DFT results

r2SCAN+rVV10 gives an O atom (bonded to C, and to Ru of the surface; one of 2 alike) of intact adsorbed CO2 on bare RuAl (110) substrate (coverage = 1.00/nm2) a bond length O-C of 1.23 Å, a bond length O-Ru (to the surface) of 2.30 Å and a height above the adsorbate-free surface's top heavy atom of 2.5 Å.